1. SbTeCl, V_Sb^{0} in a sheet, 36-atom supercell, elemental reference states: DFT (LDA) (remark: doubtful: it includes the strain energy of another functional's geometry) energy of formation 2.82 eV
2. orthorhombic ferrous sulfate (Pnma, no. 62), H_i^{0}, 48-atom supercell, elemental reference states: hybrid DFT (HSE06) (remark: doubtful: it includes the strain energy of another functional's geometry) energy of formation 2.99 eV
3. monoclinic HfSnPtSe6 (Cm, no. 8), H_i^{0}, 27-atom supercell, elemental reference states: rVV10 energy of formation 0.71 eV
4. BaSr3S4 (Cmmm), neutral Ba-on-Sr antisite (site 2 of 2), 48-atom cell, from the pure elements: vdW-DF3-opt1 (remark: doubtful: it includes the strain energy of another functional's geometry) energy of formation 0.07 eV
5. FrAsH (C2/m), neutral F interstitial, 36-atom cell, from the pure elements: DFT-PBEsol energy of formation -3.61 eV
6. tetragonal Nb3Mo2 (I4/mmm, no. 139), V_Mo^{0}, 25-atom cell, Mo-rich growth conditions: rev-vdW-DF2 (remark: doubtful: it includes the strain energy of another functional's geometry) energy of formation 3.11 eV
7. monoclinic Zr6NbMoC8 (C2/m, no. 12), V_C^{0} (site 2 of 4), 48-atom supercell, elemental reference states: r2SCAN+SOC (remark: doubtful: it includes the strain energy of another functional's geometry) energy of formation 0.97 eV
8. trigonal SrRh2P2 (P3221, no. 154), Rh_i^{0}, 30-atom supercell, elemental reference states: DFT-PBEsol energy of formation 1.20 eV
9. CaMg11Pd (C2/m), neutral Pd vacancy, 52-atom cell, from the pure elements: SevenNet-l3i5 (machine-learned potential) energy of formation 2.14 eV
10. monoclinic Ga5AlAs3Sb3 (Pm, no. 6), Al_As^{0} (site 2 of 3), 24-atom supercell, elemental reference states: DFT (r2SCAN) (remark: doubtful) energy of formation 2.02 eV
11. rhombohedral Hf2S3 (R-3, no. 148), V_S^{0}, 30-atom cell, S-rich growth conditions: SevenNet-0 (machine-learned potential) energy of formation 3.90 eV
12. cubic ScPt7 (Fm-3m, no. 225), O_i^{0}, 32-atom cell, Pt-rich growth conditions: r2SCAN+D3(BJ) energy of formation 0.89 eV
13. tetragonal B3N2As (I-4m2, no. 119), N_i^{0}, 30-atom supercell, elemental reference states: DFT-PBEsol energy of formation 0.95 eV
14. cubic Fr2KRuF6 (Fm-3m, no. 225), Ru_i^{0}, 30-atom supercell, elemental reference states: DFT (r2SCAN) energy of formation 5.90 eV
15. monoclinic Sb3AsTe3 (C2/m, no. 12), V_Sb^{0} (site 2 of 3), 42-atom supercell, elemental reference states: DFT (r2SCAN) (remark: doubtful: it includes the strain energy of another functional's geometry) energy of formation 0.51 eV
16. monoclinic Pd6Au2Ag (C2/m, no. 12), V_Ag^{0}, 36-atom supercell, elemental reference states: hybrid DFT (HSE06) (remark: doubtful: it includes the strain energy of another functional's geometry) energy of formation 1.47 eV
17. monoclinic Ga3Al2N4P (Cm, no. 8), P_Ga^{0} (site 3 of 3), 30-atom supercell, elemental reference states: DFT (r2SCAN) energy of formation 2.87 eV
18. Ti2Nb2C3 (P-1), neutral Ti-on-Nb antisite, 28-atom cell, from the pure elements: DFT (r2SCAN) energy of formation -0.43 eV
19. orthorhombic La2Ni2Zn (Immm, no. 71), V_La^{0}, 30-atom supercell, elemental reference states: r2SCAN+rVV10+SOC (remark: doubtful: it includes the strain energy of another functional's geometry) energy of formation 2.14 eV
20. RhPd3Ge4 (Pm), neutral Ge vacancy (site 2 of 4), 32-atom cell, from the pure elements: DFT-PBEsol energy of formation 2.08 eV
21. Ca2Pt4AuSn3 (P-4m2), neutral Ca-on-Sn antisite (5-fold site), 30-atom cell, from the pure elements: WC (remark: doubtful: it includes the strain energy of another functional's geometry) energy of formation 0.52 eV
22. hexagonal SrLaPt2P2 (P63/mmc, no. 194), O_i^{0}, 36-atom supercell, elemental reference states: hybrid DFT (HSE06) (remark: doubtful: it includes the strain energy of another functional's geometry) energy of formation -2.64 eV
23. hexagonal Sr3IrN3 (P63/m, no. 176), Ir_i^{0}, 28-atom supercell, elemental reference states: MACE-MPA-0 (machine-learned potential) energy of formation 1.54 eV
24. LiSr2CuO4 (P4/mmm), neutral Cu-on-Li antisite, 32-atom cell, from the pure elements: hybrid DFT (HSE06) (remark: doubtful: it includes the strain energy of another functional's geometry) energy of formation 2.03 eV